First-principles data

According to DFT-PBE, HfTiB2 (space group Pmc21) (-4.5% biaxial strain in the (001) plane) has a calculated energy band gap of 0.00 eV.
At the DFT (LDA) level, trigonal WTaS₃Te (space group No. 156) shows a N(E) within ~0.2 eV of E_F of 0.530 states/eV per atom.
According to DFT (r2SCAN), monoclinic HfVO₄ (space group No. 7) (biaxially strained by -1% in the (001) plane) has a longest O bond length in the first coordination shell of 2.268 Å and a lattice strain perpendicular to the (001) planes of 0.894 %.
According to DFT-PBEsol, rhombohedral PdCoOTe (space group No. 160) has a formation energy per atom of -0.17 eV/atom.